Q: What does transition-state theory on optB88-vdW//r2SCAN+rVV10 give for the reaction AlMe3 → AlMe2* + Me* (AlMe3 = trimethylaluminium) at a full inhibitor layer of acetic acid (bound by AcOH → C2H3O2* + ½ H2; 7.6 per nm²) on clean (0001) surface of ruthenium (1.57 nm² supercell, gas pressure 10 Pa) (remark: not checked against measurements; from a constrained structure, not a true saddle; the inhibitors move aside, over an unknown barrier; with estimated vibrations)?
A: The log10[k(250 °C)/s⁻¹] for the adsorbed precursor state reacting is -21.1.

Q: What does r2SCAN ΔSCF on r2SCAN+rVV10 geometries give for an N atom (in C8H25N4Sn; bonded to H, 2 C and Sn; donating an H bond to O) of reacted Sn(NMe2)4 (turned into C8H25N4Sn (with H from the slab, on Hf and O)) on hydroxylated monoclinic HfO2(-111) surface (2.3 terminal OH/nm², 2.3 bridging OH/nm²) (surface coverage 0.76 nm⁻²) (remark: not checked against measurements; other products may be lower)?
A: The N 1s binding energy shift with respect to N bound to 2 C and one Sn in gas-phase TDMASn is 1.39 eV, the ΔBE_initial(N 1s) vs. N bonded to 2 C and Sn in Sn(NMe2)4(g) is 2.08 eV and the final-state (screening) part of the N 1s shift (relative to N bonded to 2 C and Sn in gaseous Sn(NMe2)4) is -0.69 eV.

Task: estimate the LDA result for layered hexagonal (held flat) Al0.75Sc0.25N with Ga on 8.33% of the cation sites (clamped to the wurtzite phase's (0001) plane at -3% biaxial strain, one quasi-random Al32Sc12Ga4N48 cell) (remark: not checked against measurements).
Answer: energy relative to the wurtzite film 520.1 meV per formula unit

Task: estimate the HSE06 result for interstitial O in amorphous In-Ga-Zn oxide (In:Ga:Zn = 5:1:6) (at a site where it rests at charge 0 as a peroxide ion, with O bonded to Ga at 1.88 Å, In at 2.37 Å, and O bonded to Zn at 2.01 Å, Zn at 2.12 Å, In at 2.36 Å) (remark: a learned potential made the glass; not checked against measurements, and a related check on crystals missed; the RPA puts such levels lower in energy; one site in one model; includes a lasting rearrangement of the glass).
Answer: (2−/0) transition level below the conduction band 0.92 eV

Q: What does r2SCAN+rVV10 give for Ca-substituted polar orthorhombic ZrO2 with Ca on 3.12% of cation sites and 1.56% of the O sites vacant to compensate it (film orientation (111), +2% biaxial strain, Zr31CaO63 simulation cell, one quasi-random structure)?
A: The average Bader charge per Ca atom is 1.58 e, the average Bader charge per Zr atom is 2.69 e and the average Bader charge per O atom is -1.35 e.

Q: What does LAK give for CaGa2 [P6_3/mmc] (r2SCAN-relaxed structure)?
A: The resistivity–mean free path product for transport along a, constant-λ approximation is 68.8 ×10⁻¹⁶ Ω m², the c-axis ρ₀λ figure of merit in the constant-mean-free-path approximation is 143 ×10⁻¹⁶ Ω m² and the ratio λ/⟨σ⟩ of mean free path to direction-averaged conductivity (constant λ) is 83.1 ×10⁻¹⁶ Ω m².

Q: What does LAK with a full core hole on r2SCAN geometries give for an O atom (neighbours Ga at 1.83 Å (which has 4 O), In at 2.08 Å (5 O), Zn at 2.18 Å (4 O), In at 2.36 Å (6 O)) in amorphous InGaZnO4 of low density (5.24 g/cm³) (defect-free, quenched sample 3, 1 eV broadening, energy scale calibrated to ZnO's measured peak) (remark: such values missed their lab check; a learned potential made the glass)?
A: The E_onset (O K-edge, σ = 0.25 Mb) is 531.78 eV, the spectral centroid Ec of the oxygen K-edge absorption in the range 528 to 548 eV is 538.54 eV, the X-ray absorption peak energy Ep (O K edge, 1st of 3 peaks) is 533.9 eV, the photon energy of O K-edge absorption peak 2 of 3 is 536.2 eV and the O K-edge photoabsorption peak location (no. 3 of 3) is 538.5 eV.

Task: estimate the BEEF-vdW on rev-vdW-DF2 geometries result for an ordered monolayer of the sulfonic acid C4H10O3S (R-SO3H → RSO3* + H*, R = butyl, H* on a surface anion) on bare (101)-oriented anatase TiO2 substrate (areal density 5.17 nm⁻², 2-molecule supercell) (remark: this kind of calculation missed its lab check; such changes were mostly too negative).
Answer: ΔWF upon coating (vacuum-level offset, band bending not included) -0.81 eV

Task: estimate the r2SCAN + Landauer transport result for the fcc Cu(111) / Si-terminated fluorite CoSi2(111) junction (stacking listed from the bottom, 9:4 coincidence supercell, up to 0.5% strain, close-packed rows aligned) (remark: this method missed its lab check on sharp joins of pure metals; an idealized interface).
Answer: RA product 1.72 fΩ m², mean electron reflectivity seen from the lower Cu 67.7 %, mean reflection probability, electrons incident from upper CoSi2 56.0 % and Landauer conductance per unit area 0.3595 ×10¹⁵ S/m²

Task: estimate the optB88-vdW//rev-vdW-DF2 result for CH2NH(ads) on NbSi2(10-12) with Si termination (remark: the same calculation in rev-vdW-DF2 missed its lab check on binding energies).
Answer: harmonic ΔG_ads at 200 °C, 10 Pa -0.50 eV, harmonic ΔG_ads at 300 °C, 10 Pa -0.23 eV and harmonic ΔG_ads at 400 °C, 10 Pa 0.04 eV

Q: What does HSE06 give for molybdenum in an interstitial position in α-aluminum fluoride [R-3c]?
A: The shortest Mo–F bond length, q = +4 is 1.95 angstrom, the shortest Mo–F bond length, q = +3 is 2.04 angstrom, the shortest Mo–F bond length, q = +2 is 2.05 angstrom, the shortest Mo–F bond length, q = +1 is 2.11 angstrom, the shortest Mo–F bond length, q = 0 is 2.03 angstrom and the shortest Mo–F bond length, q = -1 is 2.08 angstrom.

Task: estimate the r2SCAN-D4//ωB97X-D3(BJ) result for the gas-phase ion-pair formation e⁻ + TiMeF3 → TiMeF2⁺ + F⁻ + e⁻ (remark: not checked against measurements).
Answer: 0 K thermochemical threshold energy 11.07 eV

Q: What does r2SCAN give for CoSi2 (cobalt disilicide) [Fm-3m] (CaF2-type, [111] compression, all other stresses relaxed to zero) (remark: not checked against measurements; in r2SCAN an instability sets in before the peak)?
A: The ideal compressive strength (first maximum of the true stress) is 72.2 GPa, the compressive engineering strain at peak stress is 19.7 % and the σ_ideal/E is 0.272.

Task: estimate the rev-vdW-DF2 result for the elementary step WCl5* + SiH3* → WCl4* + SiH3Cl* on Si-terminated tetragonal WSi2(112) (remark: the saddle is mainly another motion than the bond's breaking; a reactant or product has no intact minimum; further bonds break past the saddle).
Answer: W-Cl separation at the saddle point for the dissociating bond 2.62 angstrom, Cl-Si bond length in the transition state (forming bond) 2.92 angstrom, rigid-slab imaginary frequency at the first-order saddle point, given as a positive number 84 cm-1, q_ads(TS), net Bader charge -2.36 e and ZPE difference between transition state and initial state 0.00 eV

Q: What does r2SCAN with HSE06 band edges give for an antimony-for-dysprosium substitution in Dy2O3 (dysprosium oxide) [Ia-3] (site 8a, first coordination shell 6 × O, average site–O distance 2.28 Å) (remark: such peaks were too low in GaN)?
A: The emission peak energy for radiative hole capture in charge state 0 is 1.59 eV.

Q: What does TASK give for an N dangling bond (backed by two Si) near the interface of SiO2 on Si3N4 (model 2) (5.1 angstroms inside the Si3N4 (amorphous) from interface 1) (remark: one site in one model; shallow levels aren't counted)?
A: The preferred charge state for a Fermi level at the valence band top of amorphous Si3N4 is 0.00 e and the equilibrium defect charge in the n-type limit, EF = EC of amorphous Si3N4 is -1 e.

Task: estimate the detailed balance with unit sticking on rev-vdW-DF2 result for TiI4 on Si/Ti-terminated Ti5Si3(0001) (remark: this method missed its lab check on binding energies; the program warned about an electronic state; some starts fell apart, so it may be short-lived).
Answer: desorption rate constant at 200 °C, log10(k/s⁻¹) -20.2, desorption rate constant at 300 °C, log10(k/s⁻¹) -13.7 and desorption rate constant at 400 °C, log10(k/s⁻¹) -9.1

Q: What does ωB97M-V//PBE0-D3(BJ) give for the gas-phase reaction GeMe3(nBu) → GeHMe3 + C4H8 (C4H8: 1-butene) (remark: not checked against measurements)?
A: The ΔrH(298 K) is 107.6 kJ mol⁻¹, the Gibbs free energy of reaction at 298 K and 1 bar is 60 kJ mol⁻¹, the Gibbs free energy of reaction at 500 K and 1 bar is 24 kJ mol⁻¹ and the Gibbs free energy of reaction at 700 K and 1 bar is -11 kJ mol⁻¹.

Task: estimate the r2SCAN result for Ge on Zr's site in monoclinic ZrO2 [P21/c] (net spin 1 μB at charge -1 and 0 μB at charge -2) (remark: one charge is never the lowest (negative U); such barriers missed their lab check, and real ones can be far lower).
Answer: classical electron trapping barrier from configuration-coordinate potential energy curves, defect charge -1 before capture 0.04 eV and non-radiative electron-capture barrier by Marcus theory, starting from charge state -1 0.02 eV

Task: estimate the transition-state theory on HSE06-D3(BJ)//r2SCAN+rVV10 result for the reaction O-H* + MoCl5 → O-MoCl4* + HCl at a full inhibitor layer of phenylphosphonic acid (bound by PhPO3H2 + OH* → PC6H6O3* + H2O; 3.4 per nm²) on amorphous SiO2 with 4.1 OH per nm² (1.45 nm² cell, gas at 10 Pa) (remark: not checked against measurements; from a constrained structure, not a true saddle; one patch of a glass that a learned potential made; the slab has a lower form; with estimated vibrations).
Answer: log10[k(400 °C)/s⁻¹] for the adsorbed precursor state reacting -21.0

Task: estimate the PBEsol ΔSCF on HSE06 geometries result for a Si atom (bonded to 1 O at 1.67 Å, 1 H at 1.73 Å, 1 N at 1.75 Å and 2 Si at 2.36 to 2.41 Å; bonded to the added H; 0.8 Å into the Si from the interface) at interstitial H (charge -1; 1.9 Å into the Si from the interface) in a stack of Si4O5N2 layer on the (001) surface of silicon (remark: atoms' shifts narrowly missed their lab check; one small model of the interface; the frozen core made Si's shifts 12% too large in test molecules).
Answer: EB(Si 2p, with defect) − EB(Si 2p, same atom without defect) -0.85 eV, initial-state Si 2p binding energy shift relative to the same atom in the defect-free structure -0.74 eV and Si 2p ΔBE, final-state part (with defect minus without, same atom) -0.11 eV

Q: What does RPBE//rev-vdW-DF2 give for the elementary step SiH2Cl2* + * → SiHCl2* + H* on Rh(211) (remark: it probably has a faster way to split; the saddle is mainly another motion than the bond's breaking; further bonds break past the saddle; the reactant is unbound in this method, so this means little)?
A: The forward activation barrier from the adsorbed reactant is 0.26 eV.

Q: What does PBEsol give for a perovskite superlattice with SrTiO3 and BaTiO3 layered parallel to the (110) plane (1 and 3 cation planes in turn, stress-free, space group Pm, pseudocubic axes a ≤ b, single domain at 0 K and fixed strain) (remark: the same calculation in r2SCAN+rVV10 missed its lab check; the cell is polar, so this may be a frozen ferroelectric's response; omits the quantum motion that keeps real SrTiO3 non-polar)?
A: The out-of-plane dielectric constant between fields of ±1 MV/cm is 99.7, the field-induced out-of-plane polarization at 1 MV/cm is 8.74 μC/cm2 and the stored energy density ∫E dP from 0 to 1 MV/cm normal to the layers is 4.82 J/cm³.

Q: What does LAK give for Lu3Pd4 [R-3] (r2SCAN structure)?
A: The Sharvin conductance per unit area through the (0001) plane is 0.320 ×10¹⁵ S/m², the Sharvin conductance per unit area through the (10-10) plane is 0.339 ×10¹⁵ S/m², the Sharvin conductance per unit area through the (11-20) plane is 0.343 ×10¹⁵ S/m² and the Sharvin conductance per unit area through the (10-11) plane is 0.328 ×10¹⁵ S/m².

Task: estimate the transition-state theory on rev-vdW-DF2//r2SCAN+rVV10 (no better than guessing on published processes) result for the initial uptake of Mo(CO)6 after the inhibitor butylphosphonic acid (100 Pa; a layer with a one-molecule gap in each cell wherever it stays) on bare Mo(110) versus amorphous SiO2 with 4.1 OH per nm² (precursor at 10 Pa) (remark: this method missed its lab check on sticking probabilities; first steps on ideal surfaces, not a film's selectivity; one patch of a glass that a learned potential made; the slab has a lower form; this approach missed its lab check on selectivity; uptake on Mo(110) may be too low; uptake on SiO2 may be too high).
Answer: log10 uptake rate on Mo(110) minus log10 uptake rate on SiO2 at 150 °C -63.3 and log10 uptake rate on Mo(110) minus log10 uptake rate on SiO2 at 250 °C -51.8

Task: estimate the PBEsol on HSE06 geometries result for a zirconium-for-aluminum substitution in alpha-alumina [R-3c] (charge state 0, total spin 1/2, approximate point group C1).
Answer: total spin-up minus spin-down population of the Al atoms 0.05 electrons, total spin-up minus spin-down population of the O atoms 0.29 electrons and total spin-up minus spin-down population of the Zr atoms 0.66 electrons

Q: What does ωB97M-V/SMD//B3LYP-D4 give for the cleavage of the Si–O bond by HF in water for the SiF3-OSi(OH)3 cluster model of SiO2 (3 additional explicit H₂O, etchant at 1 mol L⁻¹, associative reaction path) (remark: this method missed its lab check)?
A: The ΔG(isolated reactants → Si–O cleavage TS4) at 25 °C is 15.9 kJ mol⁻¹ and the Gibbs energy ΔG of the post-reactive complex relative to the reactants at infinite separation (25 °C) is 6.9 kJ mol⁻¹.

Q: What does r2SCAN give for Co at the Ir(111)/TiN(111) coincidence interface with Ti-terminated TiN (area per solute 1.02 nm², supercell with 16:13 surface cells, rotation angle 13.9°, in-plane strains in TiN of 0.8% and 0.8%) (remark: not checked against measurements; an idealized interface, with no sites tried inside the TiN; the conductor would break within itself first)?
A: The E_seg,FS (solute, bulk Ir substitutional site to TiN fracture surface, negative if bound) is 0.62 eV.

Q: What does r2SCAN+rVV10 give for a shorted PbTiO3-based FeCAP (P4mm phase, (001) orientation) with Rh(001) electrodes (17 cation planes thick, ending in TiO2, fcc Rh strained to fit the film, abrupt single-domain model, planes counted from the interface that the polarization points away from) (remark: not checked against measurements)?
A: The mean net Bader charge on the cations of cation layer 7 is 2.30 e, the mean net Bader charge on the cations of cation layer 8 is 1.43 e, the mean net Bader charge on the cations of cation layer 9 is 2.30 e, the mean net Bader charge on the cations of cation layer 10 is 1.43 e, the mean net Bader charge on the cations of cation layer 11 is 2.30 e and the mean net Bader charge on the cations of cation layer 12 is 1.43 e.

Task: estimate the optB86b-vdW on r2SCAN geometries result for dissolved Pt in MoSi2 (molybdenum disilicide) [I4/mmm] (chemical potentials bounded by the elemental phases or spontaneous vacancy formation, competing compounds not considered) (remark: the same calculation in r2SCAN missed its lab check; may not be converged with the cell's size; this route is in doubt).
Answer: activation energy for Mo-vacancy-mediated diffusion at equilibrium under Mo-rich conditions, referenced to the most stable site 9.74 eV, equilibrium activation energy for diffusion by the Si vacancy mechanism, relative to its most stable site (Mo-rich limit) 2.15 eV, equilibrium activation energy for diffusion by the Mo vacancy mechanism, relative to its most stable site (Si-rich limit) 7.82 eV and activation energy for Si-vacancy-mediated diffusion at equilibrium under Si-rich conditions, referenced to the most stable site 4.36 eV

Task: estimate the r2SCAN result for a Zn atom (bonded to 3 O; to 4 O without the defect; 1.70 Å from the defect) at an O vacancy (charge 0; the missing O was bonded to 1 Ga and 2 Zn; nearest metals Ga at 1.5 Å, Zn at 1.7 Å, Zn at 1.7 Å, Zn at 3.4 Å and Zn at 3.4 Å) in amorphous mixed oxide of indium, gallium and zinc in the atomic proportions 1:1:4 (remark: not checked against measurements; a learned potential made the glass; with the core hole its sign may differ).
Answer: initial-state contribution to the Zn 1s binding energy shift from the average over Zn atoms in the defect-free film 0.94 eV and initial-state zinc 1s core-electron binding energy minus that of the same atom without the defect 1.03 eV

Q: What does ωB97M-V//ωB97X-D3(BJ) give for the gas-phase dissociation RuCpCl(CO)2 → RuCpCl(CO) + CO (remark: not checked against measurements)?
A: The bond cleavage energy at 0 K is 1.45 eV.